Simulation summary

formula  symmetry  case  method  remark  result
SiO2-covered Si(110)  -  O atom (bonded to 2 Si at 1.63 to 1.67 Å with an angle of 134°; 2.9 Å from the defect's centre; 0.3 Å into the amorphous SiO2 from the interface) at a Si dangling bond (backed by two O and one Si) with added OH (charge 0; 1.6 Å into the amorphous SiO2 from the interface) in a stack  HSE06 ΔSCF  atoms' shifts narrowly missed their lab check; one small model of the interface  ΔEB(O 1s) referenced to the average line position inside the a-SiO2 layer without the defect -0.90 eV
ordered Hf0.5Zr0.5O2  Pc, No. 7  Al–La defect pair (Al_Hf–La_Hf), polar orthorhombic phase, Hf and Zr in alternate (001) planes, charge -2, atom: O with 2 Zr at 2.02 to 2.19 Å and 1 Hf at 2.05 Å, 2.9 Å from the defect  r²SCAN ΔSCF  such values missed their lab check  oxygen 1s core-electron binding energy minus its value at the same site in the defect-free lattice -1.07 eV; ΔEB(O 1s) relative to the perfect-crystal O site average -0.84 eV; initial-state contribution to the O 1s core-level shift relative to the same site in the perfect crystal -1.01 eV; ΔEB(O 1s) due to final-state effects (vs. the same site in the pristine host) -0.06 eV
silanol-terminated SiO2 (α-cristobalite, (101) face) with 4.9 single ≡Si–OH sites per nm²  -  O atom (in C10H24N3O3W; bonded to O and C) of the adsorbed product of the step O-W(NtBu)2(NMe2)* + O3 → O-W(NtBu)2(NMeCH2-OOOH)* (earlier: W(NtBu)2(NMe2)2 binds at O-H and loses NMe2 as HNMe2), coverage 0.61 × 10¹⁴ cm⁻²  r²SCAN ΔSCF on r²SCAN+rVV10 geometries  not checked against measurements; the product may have lower forms; less sure, as electrons probably drifted into a level that the hole pulls down  BE(O 1s) − BE(O 1s, O bonded to O in O3 gas) -2.39 eV; final-state effect on the oxygen 1s core-level shift from oxygen bonded to another O atom in an isolated O3 molecule -1.82 eV
HfO2 (amorphous) on WSe2 (monolayer)  -  O atom (bonded to 3 Hf at 2.09 to 2.19 Å; 3.1 Å from the defect's centre; 4.6 Å into the amorphous HfO2 from the interface) at an O vacancy (charge +2; 6.4 Å into the amorphous HfO2 from the interface) in a stack  HSE06 ΔSCF on HSE06+D3(BJ) geometries  atoms' shifts narrowly missed their lab check; one small model of the interface; includes a wider rearrangement of the stack; an unsure alignment; atoms move off their sites; the defect has rebonded away from its first site  ΔEB(O 1s) referenced to the average line position inside the a-HfO2 layer without the defect 0.59 eV
amorphous Al2O3 film on a β-Ga2O3(-201) substrate  -  O atom (bonded to 2 Al at 1.83 to 1.85 Å and 1 Ga at 2.02 Å; 4.4 Å from the defect's centre; 1.0 Å into the amorphous Al2O3 from the interface) at an O vacancy (charge +2; 0.8 Å into the β-Ga2O3 from the interface) in a stack  HSE06 ΔSCF  atoms' shifts narrowly missed their lab check; one small model of the interface; the glass has partly ordered; includes a wider rearrangement of the stack; includes this model's interface dipole  ΔEB(O 1s) relative to the mean line in defect-free β-Ga2O3 0.95 eV
amorphous In-Zn-O with In:Zn = 1:1  -  O atom (neighbours In at 2.07 Å (which has 5 O), In at 2.21 Å (6 O), In at 2.26 Å (6 O), In at 2.51 Å (5 O); 2.67 Å from the defect) at an O vacancy (charge 0; the missing O was bonded to 4 In; nearest metals In at 1.4 Å, In at 2.0 Å, In at 2.4 Å, In at 2.5 Å and Zn at 3.3 Å)  HSE06 ΔSCF on r²SCAN geometries  not checked against measurements; a learned potential made the glass  EB(O 1s) − ⟨EB(O 1s, defect-free film)⟩ -0.22 eV
HfO2 on Si(001)  -  O atom (bonded to 3 Hf at 2.03 to 2.28 Å; 2.4 Å from the defect's centre; 2.8 Å into the amorphous HfO2 from the interface) at an O vacancy (charge 0; 2.7 Å into the amorphous HfO2 from the interface) in a stack  HSE06 ΔSCF  atoms' shifts narrowly missed their lab check; one small model of the interface  ΔEB(O 1s) referenced to the average line position inside the a-HfO2 layer without the defect -0.54 eV
amorphous phase of In-Ga-Zn-O with 10:1:1 cation stoichiometry  -  O atom (neighbours In at 2.13 Å (which has 6 O), In at 2.16 Å (6 O), In at 2.28 Å (6 O), In at 2.30 Å (6 O)), non-defective cell, melt-quench realization 6  HSE06 ΔSCF on r²SCAN geometries  not checked against measurements; a learned potential made the glass  EB(O 1s) − ⟨EB(O 1s, defect-free film)⟩ -0.34 eV